DFT results

Crystal	Symmetry	System	Functional	Remark	Effective mass of electrons [m0]	experiment
trigonal La₂O₂Se	P-3m1	under uniaxial strain of +2% in the [0001] direction	GGA-PBEsol	doubtful	0.80	-
InAl2N3	Cc	-0.75% biaxial strain in the (001) plane	GGA-PBE	-	0.24	-
trigonal GaAl₂As₃	P3m1	-	GGA-PBE	-	0.07	-
monoclinic Ge₄SSeTe₂	Pm	-	rev-vdW-DF2	-	0.33	-
rhombohedral LaBiAl₂O₆	R32	(0001) in-plane biaxial strain of -0.75%	GGA-PBE	-	0.33	-
orthorhombic ordered Zr₀.₂₅Ti₀.₇₅O₂	Immm	-	LAK	doubtful	1.10	-
rhombohedral ordered In₁.₅Ga₀.₅S₃	R3	-	GGA-PBEsol	-	0.07	-
cubic KSrIn₃P₄	P-43m	-	GGA-PBEsol	-	0.07	-
hexagonal K₆ZnS₄	P6₃mc	under uniaxial strain of +1.5% in the [11-20] direction	DFT-LDA	-	0.33	-
orthorhombic Mg₄HfTiS₈	P222₁	-	GGA-PBEsol	-	1.06	-
tetragonal ordered Sn₀.₅Ge₀.₅O₂	I-4	-	r²SCAN	-	0.49	-
monoclinic ordered In₀.₇₅Al₀.₂₅N	Pm	-	GGA-PBEsol	-	0.07	-
orthorhombic Pb₄Zr₂Sb₂O₁₃	Imm2	at 9 GPa	GLLB-SC	-	0.38	-
tetragonal ordered KCl₀.₂Br₀.₈	I4/mmm	-	PBEsol+D3	-	0.39	-
tetragonal SMoO₆	P42₁2	-	r²SCAN	-	0.86	-
monoclinic In₄Ga₃AlN₈	Pm	shear strain of +1.5% between the [001] and [010] directions	AM05	-	0.08	-
monoclinic ordered Mg₀.₅Zn₀.₅O	C2/m	(001) in-plane biaxial strain of +1.5%	r²SCAN	-	0.28	-
CdTe	-	ε = +2.4% along [110], all other strain components zero	GGA-PBE	-	0.05	unstrained CdTe (zincblende, F-43m): electron mass 0.11 m_e (300 K)
hexagonal AuScO₂	P6₃/mmc	under biaxial strain of +3% in the (0001) plane, other dimensions fixed	GGA-PBEsol	-	0.64	-
cubic perovskite CsPbF₃	-	-	GGA-PBEsol	-	0.40	-
trigonal ZrSn₃S₄Se₄	P3m1	(0001) in-plane biaxial strain of +1.2%	LAK	-	0.56	-
In2GaAl2Sb5	Cm	-4.5% biaxial strain in the (001) plane, other dimensions held	optB88-vdW	-	0.15	-
trigonal Ga₈Te₂Se₃S₃	P3m1	-	DFT-LDA	-	0.11	-
orthorhombic Rb₂Ni₃S₄	Fmmm	-	GGA-PBEsol	-	1.06	-
alumotantite (AlTaO₄)	-	-	GGA-PBE	-	0.91	-
CsAu3O2	P-3m1	-1.5% biaxial strain in the (10-10) plane	vdW-DF-cx	doubtful: it relaxed to a cell whose proportions differ from the given one's by over 8%	0.65	-
monoclinic CsRbBi₂F₈	P2/m	(010) in-plane biaxial strain of -1%	GGA-PBEsol	-	1.26	-
Mg4CBr4	I4/mmm	-	GLLB-SC	-	0.21	-
tetragonal ordered Ge₀.₅Si₀.₅O₂	I4₁md	under uniaxial strain of -1% in the [110] direction	revPBE+D3(BJ)	-	0.34	-
rhombohedral PbPtCl₆	R-3m	-	GGA-PBE	-	0.73	-
orthorhombic Sr₂HfTiO₆	Amm2	(001) in-plane biaxial strain of -1.5%	GLLB-SC	doubtful	2.40	-
monoclinic ordered Ge₀.₂Si₀.₈	C2/m	ε = +3% along [010], all other strain components zero	GFN1-xTB (tight binding)	-	0.39	-